Computed values

According to PET-OMat-S (machine-learned potential), the silver copper nitride Ag3Cu3N2 (P-4m2, No. 115) has a lowest optical phonon at the zone centre (negative if imaginary) of 23.42 cm⁻¹. At the MACE-MPA-0 (machine-learned potential) level, Li2TaNbO6 (R-3) (+3% biaxial strain in the (0001) plane, other dimensions held) shows a lowest optical phonon at the zone centre (negative if imaginary) of -147.0 cm⁻¹. According to DFT (PBE), the Mg-Pb compound Mg2Pb (Fm-3m, No. 225) (uniaxial strain ∥ [110]: -2%) has a lowest optical phonon at the zone centre (negative if imaginary) of 157.6 cm⁻¹. At the CHGNet 0.3.0+D3(BJ) (machine-learned potential) level, rutile SnO2 (P42/mnm) (+1.5% uniaxial strain along [001], other dimensions held) shows a lowest optical phonon at the zone centre (negative if imaginary) of 93.82 cm⁻¹. According to DFT-LDA, B2 YZn (Pm-3m) (-2% biaxial strain in the (111) plane) has a lowest optical phonon at the zone centre (negative if imaginary) of 144.5 cm⁻¹. According to DFT (PBE), ordered GaP0.8As0.2 (R3m, No. 160) has a lowest optical phonon at the zone centre (negative if imaginary) of 52.87 cm⁻¹. According to DFT (PBE), L1₀-ordered AgAu (+1% (100) biaxial strain, out-of-plane dimension fixed) has a lowest optical phonon at the zone centre (negative if imaginary) of 82.80 cm⁻¹. According to PET-OMAD-S (machine-learned potential), the Au-Ag-In compound AuAg2In2 (Aea2, No. 41) has a lowest optical phonon at the zone centre (negative if imaginary) of -31.95 cm⁻¹. At the GFN1-xTB (tight binding) level, the niobium tungsten selenide NbW3Se8 (Pmm2, No. 25) shows a lowest optical phonon at the zone centre (negative if imaginary) of 20.47 cm⁻¹. According to PET-OMat-S (machine-learned potential), the potassium scandium hafnium selenide KScHf2Se6 (Amm2, No. 38) has a lowest optical phonon at the zone centre (negative if imaginary) of -45.06 cm⁻¹. According to PET-OMat-S (machine-learned potential), W2TeO9 (P4/mmm, No. 123) has a lowest optical phonon at the zone centre (negative if imaginary) of 35.06 cm⁻¹. At the DFT (PBEsol) level, Cu2AuAl (F-43m) (on the lattice of Cu2AuSn) shows a lowest optical phonon at the zone centre (negative if imaginary) of 68.77 cm⁻¹.